Simulation summary

| formula | space group | method | result |
|---|---|---|---|
| MnIrGa | #189 | DFT (r2SCAN) | Bader partial charge averaged over Mn sites 0.86 e; Bader partial charge averaged over Ir sites -1.30 e; Bader partial charge averaged over Ga sites 0.45 e |
| KLi2PbF8 | P-1 | DFT (r2SCAN) | Bader partial charge averaged over K sites 0.92 e; Bader partial charge averaged over Li sites 0.92 e; Bader partial charge averaged over Pb sites 2.51 e; Bader partial charge averaged over F sites -0.66 e |
| Y2Ni15Ga2 | R-3m | DFT (r2SCAN) | Bader partial charge averaged over Y sites 1.75 e; Bader partial charge averaged over Ni sites -0.27 e; Bader partial charge averaged over Ga sites 0.28 e |
| CoNiRhIr | #160 | DFT (r2SCAN) | Bader partial charge averaged over Co sites 0.28 e; Bader partial charge averaged over Ni sites 0.02 e; Bader partial charge averaged over Rh sites -0.06 e; Bader partial charge averaged over Ir sites -0.24 e |